At the PBEsol level, MoCrC2 (P-3m1) shows a ρλ perpendicular to the c-axis of 10.62 10⁻¹⁶ Ω m² and a ρλ along the c-axis of 10.49 10⁻¹⁶ Ω m².